At the DFT (PBEsol) level, CrRhGa [P3m1, #156] (remark: doubtful; without LO-TO splitting) shows a highest Γ-point phonon frequency of 267 cm-1.